Calculated properties

According to PBEsol ΔSCF on r2SCAN+rVV10 geometries, a surface Pd atom (bonded to 2 H and 9 Pd; 0.1 Å above the adsorbate-free surface's top heavy atom) beside reacted H2 (split into 2 × H (on Pd)) on clean (111) surface of palladium (surface concentration Γ = 0.95 nm⁻²) (remark: other products may be lower) has a core-level Pd 3d5/2 binding energy (from the Fermi level, calibrated to one measured line) of 335.21 eV and a core-level Pd 3d5/2 binding-energy shift (relative to the substrate's own line) of 0.13 eV.